First-principles data

orthorhombic Br2 Cs2 H4 K3 Na1 (Amm2) | r2SCAN+D4 | average electron effective mass: 0.56 m0
orthorhombic Li4 Na2 P1 Sb1 (Pmm2) | PBEsol+D4 (remark: doubtful: it relaxed to a cell whose proportions differ from the given one's by over 8%) | average electron effective mass: 0.30 m0
Ca2AsP7 (P1) | r²SCAN | average electron effective mass: 0.69 m0
monoclinic Mg3 S2 Se2 Te2 Zn3 (Cm) | r²SCAN | average electron effective mass: 0.19 m0
rhombohedral Ge1 Hf1 O3 (R3m) | v2-sregTM | average electron effective mass: 0.63 m0
monoclinic La1 O8 Ta2 Y1 (P2) | r2SCAN+D3(BJ) | average electron effective mass: 1.68 m0
Ag2AlF5 (Immm) | LDA | average electron effective mass: 0.54 m0
rhombohedral Al2 In3 P4 Sb1 (R3m) | r2SCAN+rVV10 | average electron effective mass: 0.12 m0
MgCdZn2S3Se (Cm) | revTPSS | average electron effective mass: 0.17 m0
rhombohedral ordered In0.2Al0.8P (R3m) | GGA-PBEsol | average electron effective mass: 0.33 m0
CdIn2SiP4 (I-42m) | LDA | average electron effective mass: 0.11 m0
tetragonal K2 Li1 Na1 Te2 (P-4m2) | AK13 | average electron effective mass: 0.68 m0
BeMg4Se5 (I-4) | MGGAC | average electron effective mass: 0.42 m0
triclinic As2 B4 In1 P1 Sb2 (P1) | r2SCAN+rVV10 (remark: doubtful) | average electron effective mass: 0.38 m0
MgHfSiO5 (C2/c) | GGA-PBEsol | average electron effective mass: 0.47 m0
monoclinic Bi1 In3 Se6 (Pm) | rVV10 | average electron effective mass: 0.16 m0
cubic Cs2 H6 K1 Rh1 (Fm-3m) | r2SCAN+SOC | average electron effective mass: 0.80 m0
tetragonal strontium orthoplumbate (I4/mmm) | r²SCAN | average electron effective mass: 0.41 m0
orthorhombic strontium gallate (Pnma) | r2SCAN+D3(BJ)-ATM | average electron effective mass: 0.30 m0
monoclinic ordered Hg0.5Zn0.5S (Cm) | r²SCAN | average electron effective mass: 0.11 m0
YAl3O6 (R-3) | LDA | average electron effective mass: 0.44 m0
monoclinic gallium vanadate (C2/m) | WC (remark: doubtful) | average electron effective mass: 1.57 m0
monoclinic Br1 Cl3 Fr2 K2 (Pm) | r²SCAN | average electron effective mass: 0.40 m0
monoclinic O8 P2 Sr1 V1 (C2/m) | HSE (remark: doubtful) | average electron effective mass: 3.53 m0
tetragonal Al2 Ge1 Te1 (I-42d) | TASK (remark: doubtful) | average electron effective mass: 0.32 m0
AgHg2GaSeS3 (Cm) | r²SCAN | average electron effective mass: 0.07 m0
hexagonal Ag1 Al2 Cu1 O4 (P-6m2), 1 + 1 superlattice | GGA-PBEsol | average electron effective mass: 0.70 m0
tetragonal Ba2 Hf1 S2 Se2 (I4/mmm) | SG4 | average electron effective mass: 0.23 m0
monoclinic calcium chloride iodide (C2/m) | LDA | average electron effective mass: 0.86 m0
orthorhombic ordered Sc0.6In0.4N (Immm) | LDA (remark: doubtful) | average electron effective mass: 0.46 m0
rhombohedral Ga1 In1 Mg3 O6 (R3m) | SOGGA | average electron effective mass: 0.28 m0
Mg2Cd3HgTe6 (P3m1) | GGA-PBEsol | average electron effective mass: 0.06 m0